## Na₂Pt₃Ga (space group R3̄m, no. 166)
r²SCAN results
shortest Pt–Ga distance: 2.56 Å
Na–Na nearest-neighbor distance: 2.93 Å

## InAlVCl₆ (space group P3̄1c, no. 163)
r²SCAN+U+rVV10 results
shortest Al–Cl distance: 2.33 Å
shortest V–Cl distance: 2.48 Å
shortest In–Cl distance: 3.14 Å

## LaCuNb₂O₇Br (space group P4/mmm, no. 123)
r²SCAN results
shortest Nb–O distance: 1.78 Å
shortest Cu–O distance: 1.83 Å
shortest La–O distance: 2.66 Å
shortest Cu–Br distance: 2.75 Å

## BeGeBr₄ (space group Cmcm, no. 63)
r²SCAN+rVV10 results
shortest Be–Br distance: 2.14 Å
shortest Ge–Br distance: 2.55 Å